First-principles data

Formula & Space group & Case & experiment & Method & Remark & Formation energy [eV per atom] \\
\hline
Ba4PbSn5O15 & P4/mmm & - & - & DFT-PBE & doubtful: it includes the strain energy of another functional's geometry & -1.96 \\
CuYLaO$_4$ & Aem2 & - & - & DFT-PBE & - & -2.59 \\
Pb$_4$C$_3$Ge & R3m & - & - & SevenNet-0 (machine-learned potential) & doubtful: it includes the strain energy of another functional's geometry & 1.33 \\
triclinic In2AlGaS6 & P1 & - & - & DFT-PBEsol & - & -0.70 \\
Nb$_3$Hf$_2$C$_2$N$_3$ & C2/m & - & - & PET-OMat-S (machine-learned potential) & - & -1.10 \\
rock-salt InN & - & - & InN (wurtzite, P63mc): formation enthalpy -4.6 kcal/mol (298 K) & DFT-PBE & - & 0.33 \\
SnSSe & C2 & C2 site ordering & - & DFT-PBEsol & - & -0.29 \\
AlMn$_6$BSb & P$\bar{6}$ & - & - & DFT-PBEsol & - & -0.02 \\
MgCd5O6 & P3m1 & - & - & DFT-PBE & - & -1.25 \\
GaTi$_6$Sb & P$\bar{6}$m2 & - & - & DFT-PBE & - & -0.33 \\
AlScLa$_2$O$_6$ & Fm$\bar{3}$m & - & - & SCAN & doubtful: it includes the strain energy of another functional's geometry & -3.76 \\
Ni$_6$VNb & C2/m & - & - & DFT-PBE & doubtful: it includes the strain energy of another functional's geometry & -0.26 \\
WTaS$_2$Se$_2$ & P$\bar{6}$m2 & - & - & DFT (LDA) & doubtful: it includes the strain energy of another functional's geometry & -0.87 \\
NbTaSe$_8$ & P422 & - & - & DFT-PBEsol & doubtful: it includes the strain energy of another functional's geometry & -0.56 \\
Sn$_2$GeSi$_5$ & Pmm2 & - & - & DFT-PBE & doubtful: it includes the strain energy of another functional's geometry & 0.11 \\
HfAl$_2$BaO$_6$ & I$\bar{4}$2m & - & - & DFT-PBEsol & - & -3.00 \\
Ta2W3CrC6 & Cm & - & - & DFT-PBEsol & - & -0.17 \\
TaW3Si8 & Immm & - & - & PET-OMat-S (machine-learned potential) & - & -0.34 \\
orthorhombic Hf2WMoSi8 & Cmm2 & - & - & DFT (LDA) & doubtful: it includes the strain energy of another functional's geometry & -0.44 \\
Ca3Ag3As2P & P3 & - & - & PET-OMat-S+D3(BJ) (machine-learned potential) & - & -0.81 \\
SbGaNAs & Pm & - & - & PET-OMat-S (machine-learned potential) & - & 0.14 \\
ZnCr$_3$N & Pm$\bar{3}$m & - & - & PET-OMat-S (machine-learned potential) & - & -0.18 \\
BiHgK$_2$F$_6$ & Fm$\bar{3}$m & - & - & PET-MAD-S 1.6 (machine-learned potential) & - & -2.32 \\
Au$_5$Co$_3$ & P4mm & - & - & DFT (LDA) & doubtful: it includes the strain energy of another functional's geometry & 0.20 \\